Computed values

compound & space group & system & theory & remark & result \\
\hline
amorphous In-Zn-O with In:Zn = 2:1 & - & Zn atom (bonded to 5 O; 3.82 Å from the defect) at an O vacancy (charge 0; the missing O was bonded to 3 In and 1 Zn; nearest metals Zn at 1.8 Å, In at 1.8 Å, In at 2.5 Å, In at 2.7 Å and Zn at 3.8 Å) & HSE06 on r²SCAN geometries & such values missed their lab check; a learned potential made the glass & zinc-67 quadrupolar coupling C_Q -19.4 MHz \\
amorphous In-Zn-O with In:Zn = 5:1 & - & Zn atom (bonded to 4 O; 3.61 Å from the defect) at interstitial H (charge -1; as H on metal; nearest metals In at 1.9 Å, In at 1.9 Å, In at 3.2 Å, In at 3.2 Å and In at 3.5 Å) & DFT (r2SCAN) & not checked against measurements; a learned potential made the glass; usually not the lowest form at this charge; includes a lasting rearrangement of the glass; without the cell's charged background, about 0.2 eV higher per unit of positive charge; with the core hole its sign may differ & Zn 1s BE shift (initial state only) vs. mean Zn BE of the defect-free film 0.05 eV; initial-state zinc 1s core-electron binding energy minus that of the same atom without the defect -0.02 eV \\
gas-phase protolysis TiCp(OH)Cl2 + H2O → TiCp(OH)2Cl + HCl & - & - & CCSD(T)//ωB97X-D3(BJ) & the same calculation in ωB97M-V missed its lab check on activation energies; the saddle lies below the separated products; its basis overbinds saddles with such heavy atoms, so the barrier is probably too low & H(TS) − H(separated reactants) at 298 K on the singlet (S = 0) surface 31.3 kJ mol⁻¹ \\
gaseous Mo(NtBu)Cl2 & - & name: (tert-butylimido)dichloromolybdenum & G0W0@ωB97X-D3(BJ)//ωB97X-D3(BJ) & not checked against measurements & electron binding energy of occupied level 13, numbered downward from the highest with degenerate levels taken together 13.5 eV; electron binding energy of occupied level 14, numbered downward from the highest with degenerate levels taken together 13.7 eV; electron binding energy of occupied level 15, numbered downward from the highest with degenerate levels taken together 14.6 eV; electron binding energy of occupied level 16, numbered downward from the highest with degenerate levels taken together 15.9 eV; electron binding energy of occupied level 17, numbered downward from the highest with degenerate levels taken together 16.3 eV; electron binding energy of occupied level 18, numbered downward from the highest with degenerate levels taken together 18.5 eV \\
clean β-Ga2O3(010) slab & - & O atom (bonded to C, and to Ga of the surface; O-C 1.17 Å, O-surface Ga 2.17 Å) of intact adsorbed Mo(CO)6, θ = 0.73 nm⁻² & r²SCAN ΔSCF on r²SCAN+rVV10 geometries & not checked against measurements; the surface is metastable, as it has a lower form & shift in O 1s binding energy from O bonded to C in gaseous hexacarbonylmolybdenum -0.19 eV; initial-state part of the O 1s shift (relative to O bonded to C in gaseous hexacarbonylmolybdenum) 1.08 eV; final-state (screening) part of the O 1s shift (relative to O bonded to C in gaseous hexacarbonylmolybdenum) -1.27 eV \\
GaN & - & Be_Ga-As_N complex, charge 0, spin 1/2, about Cs symmetry, nucleus: N with 1 Be at 1.73 Å and 3 Ga at 1.94 to 1.98 Å, 3.02 Å from the atom with the most spin & r²SCAN on HSE06 geometries & the sign means little, as η is near 1 & C_Q(¹⁴N) -0.89 MHz \\
Rh & Fm-3m & atomic hydrogen adsorbed on the (111) surface, H* on the step hcp site, H–Rh bonds: 1 to the step edge and 2 to the terrace, one adsorbate per 8.0 Å step length, non-reconstructed (332) vicinal slab, 12.3 Å terraces, close-packed B-step with a triangular microfacet & DFT (PBEsol) & not checked against measurements & E − E(most stable terrace site) 0.08 eV \\
luzonite Ga3AlAs4 & P-43m & Au on Ga's site, an ordered alloy & r²SCAN with HSE06 band edges & such peaks were too low in GaN & photoluminescence peak energy for radiative recombination of a valence-band hole with the defect in charge state -2 0.71 eV \\
non-crystalline InGaZnO4 formed by cooling at 270 kelvin per picosecond & - & O atom (neighbours Ga at 1.80 Å (which has 4 O), Ga at 1.94 Å (4 O), In at 2.11 Å (5 O)), 1 eV broadening applied, energies calibrated with the experimental ZnO peak, for defect-free quenched realization 6 after reorganising to a lower-energy structure & LAK with a full core hole on r²SCAN geometries & such values missed their lab check; a learned potential made the glass & O K-edge XANES onset energy at σ = 0.25 Mb 532.24 eV; centroid energy of the O K-edge absorption spectrum between 528 and 548 eV 538.74 eV; O K-edge NEXAFS peak position (1st of 3) 535.1 eV; O K-edge NEXAFS peak energy (2nd peak out of 3) 539.3 eV; photon energy at the 3rd of 3 O K-edge absorption maxima 544.8 eV \\
surface-chlorinated monoclinic HfO2(-111) (Cl coverage: 9.2 atoms/nm²) & - & reaction Hf* + 4 Cl* + 4 CH3COOH(g) → Hf vacancy + Hf(CH3COO)4(g) + 4 HCl(g) at a top Hf atom (originally bonded to 4 O and 3 Cl), 1.31 nm² supercell & ωB97M-V//r²SCAN+rVV10 & r2SCAN+rVV10 missed its lab check on which materials etch; includes the strain of a crowded layer; may include a rearrangement of the surface & energy change of the overall reaction per etched atom 1.15 eV \\
AlH2(CH2CHCH2)* dissociation to AlH2* + CH2CHCH2* on Ni2Al3(10-11)-Al & - & - & harmonic transition-state theory on rev-vdW-DF2 & this method missed its lab check on barriers; the barrier may be too low, as DFT didn't follow the whole path & log10 of the forward rate constant in s⁻¹ at 200 °C 9.5; log10 of the forward rate constant in s⁻¹ at 300 °C 10.1; log10 of the forward rate constant in s⁻¹ at 400 °C 10.6; log10 of the reverse rate constant in s⁻¹ at 300 °C, per site at unit coverages 6.2; log₁₀ of the surface reaction probability per collision from the gas phase at 300 °C 0.0 \\
gas-phase ligand exchange between Sn(CH3)Cl and Al(CH3)3 to form Sn(CH3)2 and Al(CH3)2Cl & - & - & ωB97X-D3(BJ) & - & Sn-C distance (new bond, first product) 2.17 Å; Sn-C Mayer BO (bond formed, product 1) 1.02; Hirshfeld charge of Sn in the first product 0.34 e; length of the newly formed Al–Cl bond in the second product 2.11 Å; Mayer bond order of the new Al-Cl bond in the second product 1.14; q(Al) (Hirshfeld, second product) 0.58 e \\
unsupported 6-cation-layer Hf0.5Zr0.5O2 (101) slab cleaved from the tetragonal P42/nmc phase & - & indexed on a 3.6 × 3.6 × 5.2 Å cell, Hf and Zr in alternate planes, bare, doped with 2 N for O and 1 O vacancy per 45 Å² cell, dopants in the middle layers & r²SCAN+rVV10 & not checked against measurements; the doped film is only metastable & N–N nearest-neighbour separation 3.41 Å; mean change of the bond vectors well away from the dopants 0.09 Å \\
Hf(NMe2)4 adsorbed on β-Si3N4(0001) with 6.0 Si-H and 6.0 NH per nm² & - & coverage 0.67 × 10¹⁴ cm⁻², molecular state & r²SCAN+rVV10 & - & E_def,surf 0.04 eV; deformation energy of the adsorbate 0.50 eV; interaction energy of adsorbate and substrate frozen in their adsorbed geometries -1.37 eV; nonlocal dispersion contribution to the adsorption energy -0.77 eV \\
cubic Sc2O3 & - & Be_Sc center, 24d site, 6-fold O coordination, mean distance 2.12 Å & DFT (r2SCAN) & - & minimum Be–O interatomic distance in charge state +3 1.60 Å; beryllium displacement from the lattice site in the +3 charge state 0.83 Å; minimum Be–O interatomic distance in charge state +2 1.62 Å; beryllium displacement from the lattice site in the +2 charge state 0.72 Å; minimum Be–O interatomic distance in charge state +1 1.64 Å; beryllium displacement from the lattice site in the +1 charge state 0.66 Å \\
the reaction MoCp(CO)2(NO)(g) + 3/2 HCHO(g) → Mo(s) + 3/2 C2H2(g) + HCN(g) + 9/2 CO(g) + 2 H2(g) & - & - & rev-vdW-DF2 & this method missed its lab check, putting depositions too far uphill & ΔE_el for the reaction 7.07 eV; reaction Gibbs energy at 200 °C with all gaseous species at partial pressures of 1 bar 1.78 eV; reaction Gibbs energy at 300 °C with all gaseous species at partial pressures of 1 bar 0.83 eV; reaction Gibbs energy at 400 °C with all gaseous species at partial pressures of 1 bar -0.12 eV \\
gas-phase abstraction Ti(N(CH3)2)2Cl2 + CH3 → Ti(CH3NCH2)(N(CH3)2)Cl2 + CH4 & - & - & PW6B95-D3(BJ)//ωB97X-D3(BJ) & the same calculation in ωB97M-V missed its lab check on activation energies & enthalpy of activation at 298 K (doublet pathway, from separated reactants) 19.9 kJ mol⁻¹ \\
Si–O bond-breaking reaction of H3PO4 with the tin silicate cluster SiF3-OSn(OH)3 in water & - & plus 3 explicit H2O, etchant conc. 1 M, proceeding associatively on a path other than the lowest found & PBE0-D3(BJ)/SMD//B3LYP-D4 & this method missed its lab check; the metal has fewer neighbors than in many solids, so may react far more easily than its film; the metal may hold too few waters; forms with a further bridge, which can be much lower, were left out & ΔG‡(25 °C, largest rise from reactants or any earlier minimum) 56.0 kJ mol⁻¹ \\
V_O + N near the interface of a-HfO2 on a-InGa3Zn2O8 & - & at a depth of 0.7 Å in amorphous InGa3Zn2O8 from interface 1 & TASK & one site in one model; includes a wider rearrangement of the stack; an unsure charge correction; the same calculation in HSE06 missed its lab check & thermodynamic charge-state transition energy (+5/+3) measured from the valence band top of amorphous InGa3Zn2O8 1.71 eV \\
the reaction Co(iPr-amd)2* → Co(iPr-amd)* + iPr-amd* on Co/Si-terminated CoSi(100) precovered with 1.9 N(CH3)2 per nm² & - & 1.56 nm² cell, iPr-amd: N,N'-diisopropylacetamidinate & rev-vdW-DF2 & this method missed its lab check on clean surfaces' barriers; the barrier may be far too high, as the path may not begin at the reactant's lowest pose; the surface itself rearranges; the layer rearranges into a higher form than its reference, and a lower one may exist; only an estimate, as no saddle converged & E_TS − E(gas-phase reactant) -0.52 eV \\
WC & P-6m2 & WC-type structure, in shear on (11-22) along [-1-123], other stresses relaxed & DFT (r2SCAN) & - & effective elastic constant of the slowest sound wave at shear strain γ = 24.5% 85.9 GPa \\
H adatom on P-precovered (10.2 per nm²), Si-terminated IrSi(011) (axes b < a < c) & - & supercell area of 1.57 nm² & r²SCAN+rVV10//rev-vdW-DF2 & the same calculation in rev-vdW-DF2 missed its lab check on clean surfaces; the surface itself rearranges & H2(g)-referenced formation energy -0.19 eV; E_ads − E_ads(clean surface), positive if weaker 0.34 eV \\
pristine Cu(111) & - & one impact of a neutral 5 eV Cl atom, incidence along the surface normal, impact parameters of 0.71 Å and 1.90 Å with respect to two first-layer Cu atoms, surface temperature 0 K, depth counted downward from the top host atom & r²SCAN molecular dynamics & one trajectory, not a mean & distance from the projectile to the nearest atom at 70.9 fs 2.33 Å; distance from the projectile to the nearest atom at 87.8 fs 2.67 Å; distance from the projectile to the nearest atom at 166.3 fs 2.14 Å; distance from the projectile to the nearest atom at 261.7 fs 2.04 Å; distance from the projectile to the nearest atom at 382.4 fs 2.07 Å; distance from the projectile to the nearest atom at 495.4 fs 2.33 Å \\
Ca2Pt2Cd & Immm & - & DFT (r2SCAN) & not checked against measurements & ρλ along the a axis at constant λ 11.4 ×10⁻¹⁶ Ω m²; b-axis ρ₀λ figure of merit in the constant-mean-free-path approximation 14.0 ×10⁻¹⁶ Ω m²; resistivity–mean free path product for transport along c, constant-λ approximation 21.6 ×10⁻¹⁶ Ω m²; product of bulk resistivity and electron mean free path, averaged over current directions, with constant mean free path 14.6 ×10⁻¹⁶ Ω m² \\